Q: What does DFT (r2SCAN) give for H interstitial at the 90° Shockley partial dislocation in cubic germanium [#227] (Burgers vector 1/6⟨112⟩, line along ⟨110⟩, glide plane (111), core structure: glide set, with the single-period reconstruction, one defect per 16.1 Å of line)?
A: The distance from H to its nearest atom (in the bulk, charge +1) is 1.66 Å and the Löwdin charge of H (in the bulk, charge +1) is -0.07 e.